Relaxed structures from a DFT study of interstitial O near the interface of SiO2 on the polar faces of 4H-SiC (model 3)

They can include metastable forms and reference structures, such as a clean host or a free molecule. Learned potentials proposed many of the starting structures, and made any amorphous part.

A periodic cell (C182H16O125Si238), relaxed in HSE06:
561
Lattice="10.6704 11.089 0 -11.524 11.089 0 -0.2774 0.1456 26.3739" pbc="T T T"
C 4.116 4.495 0.608
C 3.268 7.488 0.595
C 3.687 15.581 0.615
C 2.844 18.57 0.594
C -0.971 3.015 0.74
C -5.593 9.642 0.691
C 5.503 9.648 0.686
C -3.497 11.876 0.686
C 7.603 11.879 0.677
C -6.499 12.615 0.711
C 4.597 12.616 0.711
C -1.4 14.101 0.742
C -4.391 14.855 0.685
C 6.702 14.854 0.689
C 0.034 0.054 0.755
C 1.952 2.183 0.756
C 1.15 5.222 0.756
C -1.805 5.97 0.801
C -4.79 6.709 0.774
C 6.307 6.711 0.768
C 0.329 8.173 0.803
C -2.589 8.98 0.823
C 8.508 8.978 0.823
C -8.689 10.412 0.839
C 2.405 10.413 0.84
C -0.395 11.143 0.759
C 1.525 13.272 0.758
C 0.722 16.309 0.755
C -2.232 17.057 0.803
C -0.097 19.261 0.799
Si -7.815 13.841 1.245
Si 3.281 13.839 1.247
Si 0.723 3.499 1.349
Si -2.253 4.245 1.33
Si 2.861 5.742 1.272
Si -6.091 7.939 1.312
Si 5.005 7.943 1.306
Si -6.914 10.884 1.29
Si 4.181 10.886 1.29
Si -1.758 12.353 1.287
Si 9.342 12.355 1.283
Si -4.791 13.117 1.319
Si 6.306 13.116 1.317
Si 0.294 14.587 1.348
Si -2.68 15.332 1.332
Si -5.681 16.071 1.308
Si 5.415 16.07 1.312
Si 2.433 16.828 1.273
Si -0.109 6.457 1.379
Si -3.073 7.205 1.358
Si 2.024 8.661 1.383
Si -0.873 9.446 1.417
Si -3.926 10.181 1.378
Si 7.172 10.184 1.371
Si -0.537 17.545 1.376
Si -3.5 18.293 1.357
Si 1.6 19.747 1.378
Si -1.299 20.535 1.414
Si -9.902 11.634 1.629
Si 1.193 11.634 1.631
C 0.744 3.5 3.239
C -2.245 4.239 3.222
C 2.881 5.731 3.183
C -3.084 7.217 3.24
C -6.092 7.942 3.206
C 5.004 7.942 3.202
C -3.935 10.162 3.248
C 7.163 10.163 3.242
C -6.933 10.888 3.204
C 4.163 10.889 3.202
C -1.8 12.365 3.208
C 9.3 12.366 3.204
C -4.801 13.111 3.207
C 6.298 13.112 3.203
C -7.806 13.851 3.171
C 3.291 13.851 3.171
C 0.315 14.588 3.237
C -2.675 15.326 3.224
C -5.671 16.069 3.199
C 5.428 16.07 3.2
C 2.454 16.82 3.182
C -3.513 18.305 3.238
C -0.1 6.46 3.261
C 2.036 8.667 3.268
C -0.924 9.426 3.292
C -0.529 17.549 3.257
C 1.61 19.756 3.264
C -1.35 20.516 3.288
C -9.913 11.633 3.418
C 1.182 11.633 3.419
Si 2.456 4.003 3.835
Si -3.525 5.476 3.841
Si 4.579 6.216 3.836
Si 6.718 8.433 3.849
Si 5.87 11.388 3.847
Si -3.09 13.598 3.843
Si 8.01 13.6 3.839
Si -6.093 14.345 3.825
Si 5.005 14.346 3.82
Si 2.027 15.092 3.831
Si -3.954 16.564 3.842
Si 4.152 17.305 3.835
Si 0.308 1.795 3.911
Si -0.535 4.737 3.867
Si 1.608 6.945 3.877
Si -1.374 7.697 3.887
Si -4.378 8.432 3.854
Si -7.358 9.17 3.865
Si 3.739 9.17 3.864
Si -2.222 10.653 3.879
Si 8.876 10.654 3.873
Si -5.227 11.387 3.852
Si -8.183 12.138 3.891
Si 2.913 12.139 3.888
Si -0.121 12.883 3.911
Si -0.964 15.826 3.864
Si 1.18 18.034 3.873
Si -1.803 18.786 3.882
Si 0.338 20.975 3.948
Si 0.764 9.887 3.951
C 2.461 4.003 5.739
C -3.521 5.477 5.735
C 4.582 6.218 5.733
C -4.378 8.429 5.745
C 6.717 8.429 5.74
C -5.226 11.383 5.745
C 5.872 11.386 5.737
C -3.092 13.601 5.739
C 8.009 13.604 5.735
C -6.086 14.345 5.724
C 5.012 14.348 5.717
C 2.031 15.092 5.731
C -3.953 16.564 5.736
C 4.157 17.307 5.729
C 0.32 1.79 5.789
C -0.524 4.741 5.76
C 1.611 6.952 5.77
C -1.377 7.696 5.776
C -7.36 9.175 5.759
C 3.737 9.176 5.756
C 0.759 9.903 5.822
C -2.231 10.648 5.769
C 8.867 10.65 5.762
C -8.197 12.136 5.776
C 2.899 12.138 5.771
C -0.111 12.879 5.788
C -0.957 15.83 5.755
C 1.181 18.042 5.763
C -1.808 18.786 5.769
C 0.332 20.991 5.819
Si 6.295 13.115 6.343
Si 5.437 16.075 6.346
Si 0.758 3.515 6.391
Si -2.233 4.245 6.357
Si 2.886 5.722 6.385
Si -0.093 6.465 6.396
Si -3.089 7.201 6.369
Si -6.085 7.937 6.371
Si 5.011 7.938 6.37
Si 2.04 8.672 6.412
Si -0.955 9.416 6.416
Si -3.943 10.149 6.373
Si 7.155 10.15 6.362
Si -6.928 10.895 6.387
Si 4.169 10.898 6.377
Si -9.914 11.643 6.407
Si 1.181 11.646 6.404
Si -1.815 12.374 6.386
Si 9.286 12.376 6.381
Si -4.805 13.111 6.353
Si -7.785 13.863 6.376
Si 3.312 13.866 6.364
Si 0.327 14.605 6.384
Si -2.665 15.333 6.357
Si -5.664 16.073 6.353
Si 2.458 16.811 6.372
Si -0.526 17.555 6.386
Si -3.52 18.29 6.364
Si 1.612 19.759 6.41
Si -1.383 20.505 6.409
C -2.221 4.251 8.237
C 7.157 10.143 8.244
C -4.808 13.107 8.236
C 6.293 13.114 8.221
C 3.305 13.867 8.242
C -2.657 15.338 8.237
C -5.668 16.073 8.239
C 5.437 16.077 8.23
C -3.514 18.292 8.245
C 0.765 3.513 8.281
C 2.882 5.726 8.28
C -0.084 6.475 8.287
C -3.08 7.205 8.251
C -6.087 7.934 8.257
C 5.008 7.938 8.256
C 2.036 8.681 8.3
C -0.951 9.421 8.305
C -3.941 10.141 8.259
C -6.937 10.891 8.268
C 4.161 10.899 8.254
C -9.92 11.642 8.3
C 1.176 11.649 8.295
C -1.811 12.371 8.259
C 9.291 12.372 8.254
C -7.794 13.86 8.258
C 0.331 14.606 8.27
C 2.455 16.815 8.26
C -0.52 17.565 8.274
C 1.607 19.764 8.297
C -1.381 20.509 8.297
Si -3.937 3.758 8.826
Si 7.579 11.875 8.844
Si -4.372 14.842 8.835
Si 2.039 2.279 8.929
Si -0.947 3.006 8.876
Si 4.148 4.484 8.901
Si 1.181 5.234 8.931
Si -1.793 5.982 8.882
Si -4.786 6.714 8.862
Si 6.305 6.713 8.862
Si 3.307 7.447 8.925
Si -2.653 8.917 8.92
Si 8.44 8.916 8.909
Si -5.653 9.657 8.884
Si 5.444 9.667 8.868
Si -8.642 10.401 8.918
Si 2.458 10.412 8.911
Si 10.561 11.145 8.925
Si -0.536 11.15 8.93
Si -3.518 11.873 8.863
Si -6.525 12.624 8.879
Si 4.576 12.633 8.859
Si 1.613 13.379 8.913
Si -1.38 14.094 8.872
Si 3.727 15.581 8.88
Si 0.752 16.331 8.906
Si -2.228 17.069 8.875
Si 2.881 18.527 8.916
Si -0.1 19.284 8.939
Si 0.332 8.199 8.95
C -3.926 3.764 10.687
C -4.774 6.719 10.736
C 5.444 9.672 10.744
C -3.526 11.862 10.734
C 7.57 11.866 10.706
C 4.566 12.639 10.738
C -1.379 14.085 10.748
C -4.369 14.844 10.695
C -5.212 17.806 10.737
C -0.942 2.993 10.753
C 4.134 4.479 10.799
C 1.178 5.229 10.841
C -1.77 5.989 10.764
C 3.302 7.454 10.835
C -2.64 8.909 10.831
C -5.656 9.649 10.767
C -8.646 10.401 10.813
C 2.455 10.428 10.8
C 10.55 11.15 10.832
C -0.542 11.162 10.839
C -6.539 12.62 10.764
C -9.483 13.362 10.841
C 1.617 13.392 10.817
C 3.722 15.585 10.77
C 0.748 16.337 10.802
C -2.21 17.074 10.758
C 2.875 18.52 10.82
C -3.076 19.994 10.819
C 0.342 8.216 10.87
C -0.094 19.298 10.855
Si -2.206 4.253 11.306
Si -5.218 4.991 11.29
Si -4.811 13.112 11.282
Si 6.296 13.122 11.257
Si -2.65 15.339 11.301
Si -5.657 16.075 11.3
Si 0.744 3.493 11.443
Si -3.069 7.162 11.428
Si -6.072 7.915 11.38
Si 5.035 7.948 11.366
Si -3.945 10.14 11.382
Si 7.154 10.153 11.361
Si -6.93 10.884 11.392
Si 4.174 10.912 11.374
Si -9.929 11.634 11.446
Si 1.177 11.669 11.43
Si -1.862 12.388 11.424
Si 9.229 12.381 11.399
Si 0.308 14.615 11.402
Si -3.507 18.249 11.425
Si 2.876 5.723 11.48
Si -0.079 6.482 11.474
Si -9.048 8.687 11.479
Si 2.051 8.729 11.491
Si -0.947 9.445 11.513
Si -7.779 13.852 11.496
Si 3.335 13.879 11.457
Si 2.446 16.793 11.463
Si -0.517 17.569 11.454
Si -1.384 20.522 11.499
C -2.164 4.269 13.128
C -5.23 4.997 13.103
C -4.826 13.095 13.091
C 6.291 13.111 13.061
C -2.623 15.351 13.122
C -5.678 16.086 13.112
C 5.083 7.98 13.224
C 7.15 10.144 13.229
C 0.683 3.436 13.335
C -6.061 7.872 13.251
C -3.959 10.114 13.254
C -6.904 10.853 13.279
C 4.2 10.926 13.256
C -9.941 11.642 13.339
C 1.172 11.73 13.309
C -1.921 12.404 13.349
C 9.143 12.378 13.301
C 0.276 14.631 13.28
C -3.502 18.203 13.35
C 2.953 5.995 13.403
C -0.038 6.496 13.391
C -3.06 7.113 13.351
C -9.011 8.702 13.404
C 2.076 8.839 13.42
C 3.371 13.892 13.436
C 2.442 16.768 13.417
C -0.491 17.582 13.372
C -0.941 9.476 13.471
C -7.743 13.797 13.488
C -1.384 20.542 13.453
Si 5.909 11.454 13.746
Si -2.815 2.668 13.829
Si 4.737 6.274 13.828
Si -4.352 8.352 13.829
Si 6.774 8.409 13.817
Si -5.203 11.424 13.769
Si -0.197 12.917 13.831
Si -3.254 13.754 13.847
Si 4.211 17.224 13.848
Si 0.165 1.722 13.85
Si -0.55 4.754 13.908
Si -3.548 5.272 13.861
Si 3.873 9.217 13.947
Si -8.175 12.031 13.946
Si 2.934 12.141 13.905
Si -5.895 14.4 13.899
Si 5.226 14.405 13.866
Si -1.019 15.862 13.878
Si -3.994 16.358 13.867
Si 1.635 7.155 14.038
Si -1.376 7.69 14.009
Si -7.237 9.135 13.952
Si -10.305 9.939 14.043
Si -2.323 10.669 13.987
Si 8.77 10.669 13.971
Si 1.96 15.017 14.023
Si 1.226 18.077 14.022
Si -1.816 18.772 13.998
Si 0.795 10.063 14.058
Si 2.287 3.537 14.266
O 2.596 5.093 14.477
C -3.931 3.736 15.078
C -4.366 14.83 15.092
O 4.993 6.063 15.429
O 6.745 8.332 15.44
O -5.076 11.645 15.385
O 6.039 11.684 15.359
O -0.341 12.986 15.443
O -0.122 1.688 15.455
O -0.851 4.781 15.532
H -1.409 7.66 15.49
O -4.386 8.241 15.452
O 2.996 11.942 15.525
O -1.329 15.936 15.508
O 4.423 17.01 15.459
H -1.831 18.749 15.48
O -6.866 9.111 15.581
O 4.251 9.164 15.575
O -2.643 10.672 15.619
O 8.457 10.694 15.604
O -8.183 11.826 15.572
O 1.67 7.32 15.684
O -10.104 10.083 15.693
O 0.983 10.304 15.703
O 1.62 14.747 15.654
O 1.361 18.271 15.658
O 1.959 3.137 15.823
H -3.922 3.727 16.162
H -4.352 14.828 16.177
Si -3.988 11.088 16.442
Si 7.122 11.138 16.426
Si -5.542 8.723 16.476
Si 5.583 8.787 16.469
Si 0.586 13.765 16.504
Si 0.781 2.334 16.616
Si -9.187 11.089 16.605
Si 1.963 11.287 16.582
Si 4.783 6.107 17.02
Si -0.538 4.788 17.114
Si -1.018 15.991 17.092
Si 4.283 17.116 17.055
Si 1.863 6.733 17.181
Si 1.441 17.845 17.216
O -4.799 9.932 17.258
O 6.306 10.001 17.26
O 1.288 12.574 17.322
O 3.242 5.95 17.371
O -10.095 12.188 17.404
O 7.498 12.318 17.445
O -0.153 3.267 17.544
O 0.748 5.646 17.466
O -5.873 7.508 17.487
O 5.288 7.577 17.496
O -3.598 12.26 17.461
O -0.423 14.542 17.499
O 0.154 16.982 17.483
O 2.75 16.957 17.48
O -8.34 10.452 17.81
O 2.701 10.542 17.798
O 5.076 15.926 17.783
O -5.995 15.98 17.76
O -1.687 5.494 18.013
O -2.198 16.597 18.027
O 1.784 7.784 18.408
O 1.408 18.931 18.414
Si -3.912 12.749 18.945
Si 7.188 12.757 18.947
O -4.49 14.255 18.95
O 6.618 14.267 19.014
Si -5.788 15.195 19.155
Si 5.297 15.179 19.196
Si -1.462 6.251 19.447
O -0.589 7.628 19.437
Si -8.497 10.518 19.421
Si 2.584 10.518 19.411
Si -1.89 17.368 19.448
O -0.997 18.737 19.438
O 4.044 14.247 19.62
O -7.045 14.269 19.586
Si 0.913 8.191 19.716
O -4.976 11.764 19.678
O 6.113 11.77 19.665
Si 0.505 19.3 19.721
O -9.918 9.82 19.842
O 1.17 9.8 19.819
O -2.525 12.71 19.78
O 8.579 12.673 19.771
O -7.248 9.621 19.943
O 3.839 9.6 19.891
O -2.93 6.654 19.96
O -8.443 12.034 20.012
O -3.335 17.786 20.014
O 2.641 12.009 20.061
O -5.127 5.218 20.324
O -5.513 16.293 20.305
O -0.698 5.165 20.388
O -1.106 16.266 20.357
O 5.875 7.846 20.522
O -5.199 7.872 20.513
Si -7.666 13.276 20.719
Si -4.318 6.543 20.766
Si 3.422 13.256 20.752
Si -4.741 17.626 20.781
Si 4.778 8.926 21.023
Si -6.298 8.933 21.05
O 1.361 7.613 21.171
O 0.966 18.704 21.167
Si -5.236 11.693 21.286
Si 5.86 11.683 21.274
Si 8.639 12.74 21.378
Si -2.471 12.788 21.386
O -6.498 12.63 21.637
O 5.589 10.153 21.719
O 4.608 12.621 21.655
O 2.505 14.129 21.749
O -8.584 14.151 21.714
O -1.636 3.133 21.825
Si -0.73 4.459 21.838
O -5.492 10.164 21.751
O -2.095 14.28 21.827
Si -1.156 15.586 21.818
O 3.806 8.146 22.04
O 9.69 11.691 21.998
O -1.41 11.753 22.015
O -3.924 12.345 21.972
O 7.181 12.311 21.963
O 2.806 5.706 22.099
O -7.255 8.119 22.055
O 2.388 16.779 22.096
O -3.956 6.369 22.336
Si 2.473 7.28 22.301
Si 2.069 18.356 22.299
O 0.719 4.133 22.437
O 0.283 15.231 22.428
O -4.408 17.425 22.357
Si 2.32 4.251 22.61
Si 1.882 15.334 22.619
O -1.457 5.482 22.831
O -1.862 16.652 22.784
O 8.781 9.591 23.28
O -2.353 9.651 23.281
Si -2.842 5.989 23.431
Si -3.266 17.054 23.426
Si 9.506 11.029 23.453
Si -1.603 11.075 23.461
O 2.023 7.606 23.86
O 1.614 18.674 23.859
O -11.222 11.042 24.126
O -0.134 11.049 24.129
O 2.736 4.173 24.19
O 2.28 15.268 24.204
O -2.406 7.284 24.272
O -2.902 18.332 24.323
Si -3.023 8.737 24.434
Si -3.462 19.812 24.439
O -3.392 4.963 24.521
O 6.455 8.653 24.53
O -2.506 11.933 24.48
O 8.584 11.876 24.462
O -3.723 15.946 24.481
O -4.627 8.605 24.551
O 4.833 15.168 24.634
O -6.229 15.254 24.618
O -7.119 9.089 24.7
O 3.962 9.114 24.7
O -5.129 11.08 24.684
O 5.933 11.132 24.69
O -4.432 13.496 24.687
O 6.769 13.54 24.673
O 4.065 6.408 24.77
O 3.658 17.471 24.774
Si 3.919 4.825 25.111
Si -7.916 7.713 25.059
Si 3.166 7.737 25.058
Si 3.483 15.89 25.119
Si -5.701 9.656 25.213
Si 5.38 9.691 25.206
Si -3.942 12.073 25.209
Si 7.163 12.085 25.198
Si -4.762 14.96 25.205
Si 6.323 14.967 25.212
Si -10.703 11.488 25.578
Si 0.39 11.488 25.581
O 1.361 1.969 25.731
O 0.934 13.057 25.733
O -2.543 9.411 25.813
O 8.555 9.397 25.812
O -9.354 10.558 25.806
O 1.736 10.554 25.808
H -1.212 3.185 26.017
H 0.815 5.36 26.032
H 6.048 6.86 26.048
H -6.768 12.743 25.987
H 4.325 12.745 25.987
H -1.644 14.27 26.019
H 0.39 16.447 26.031
H -2.051 6.136 26.086
H -5.047 6.855 26.054
H 0.05 8.33 26.081
H -2.481 17.219 26.088
H -0.376 19.418 26.077
